Computed values

Compound  Case  Theory  Remark  log10(reaction probability per collision from the gas) at 300 °C, site blocking by the layer ignored
HCOOH(ads) → CHOH(ads) + O(ads) on Mo(110) at a C6H6 precoverage of 1.7 nm⁻²  lateral cell area: 1.75 nm²  harmonic transition-state theory on optB88-vdW//rev-vdW-DF2  the same calculation in rev-vdW-DF2 missed its lab check on clean surfaces' barriers; the barrier may be too high, as the path starts above the reactants' lowest state; any barrier to entering the layer is left out  0.0
reaction Rh(acac)(CO)2* → Rh(CH3C(O)CHC(CH2)O)(CO)2* + H* on Rh(211) precovered with 1.7 acac per nm²  1.78 nm² cell, acac: acetylacetonate  harmonic transition-state theory on RPBE//rev-vdW-DF2  any barrier to entering the layer is left out; may be too fast, as any rise to the separated fragments isn't counted  -17.1
NH3(ad) → NH2(ad) + H(ad) on EtCp/Ru(10-15) (EtCp precoverage 1.8 × 10¹⁴ cm⁻²)  lateral cell area: 1.69 nm²  harmonic transition-state theory on RPBE//rev-vdW-DF2  any barrier to entering the layer is left out  -7.9
Ir(CH2CHCH2)(CO)3(ads) → Ir(CH2CHCH)(CO)3(ads) + H(ads) on Ir(211) at a CH2CHCH2 precoverage of 2.2 nm⁻²  lateral cell area: 1.82 nm²  harmonic transition-state theory on r2SCAN+rVV10//rev-vdW-DF2  the same calculation in rev-vdW-DF2 missed its lab check on clean surfaces' barriers; may be too fast, as any rise to the separated fragments isn't counted  0.0
MoOCl4* → MoCl4* + O* on Cl-precovered, Si-terminated Mo3Si(110) (7.4 Cl/nm²)  lateral cell area: 1.35 nm²  harmonic transition-state theory on rev-vdW-DF2  this method missed its lab check on clean surfaces' barriers; the layer rearranges into a higher form than its reference, and a lower one may exist; any barrier to entering the layer is left out; may be too fast, as any rise to the separated fragments isn't counted  -7.6
chlorine transfer to the surface (SiH3Cl* → SiH3* + Cl*) on Si-terminated C54-TiSi2(111) with an initial F adatom density of 15.4 nm⁻²  lateral cell area: 1.36 nm²  harmonic transition-state theory on optB88-vdW//rev-vdW-DF2  the same calculation in rev-vdW-DF2 missed its lab check on clean surfaces' barriers; the layer has a lower arrangement that the search missed; the barrier may be too high, as the path starts above the reactants' lowest state; the surface itself rearranges; counts from the reactant's rearranged layer; the top may be too high, as its layer is in a higher form than the reactant's; may include a further rebuilding of the surface  -17.8
scission of SiH3N(CH3)2* into N(CH3)2* and SiH3* on Si-terminated MoSi2 (112) in its tetragonal form, precovered with 14.5 F atoms per nm²  lateral cell area: 1.24 nm²  harmonic transition-state theory on optB88-vdW//rev-vdW-DF2  the same calculation in rev-vdW-DF2 missed its lab check on clean surfaces' barriers; the layer has a lower arrangement that the search missed; the barrier may be too high, as the path starts above the reactants' lowest state; the surface itself rearranges; the layer rearranges into a higher form than its reference, and a lower one may exist; may include a further rebuilding of the surface; may be too fast, as any rise to the separated fragments isn't counted  -24.3
Al(CH3)3* → Al(CH3)2* + CH3* on F-precovered (9.8 nm⁻²) Al/Ir-terminated IrAl(110)  lateral cell area: 1.02 nm²  harmonic transition-state theory on rev-vdW-DF2  this method missed its lab check on clean surfaces' barriers; the layer has a lower arrangement that the search missed; the surface itself rearranges; the layer rearranges into a higher form than its reference, and a lower one may exist; the search may have missed a lower arrangement of the layer; may include a further rebuilding of the surface; an earlier saddle may be higher  0.0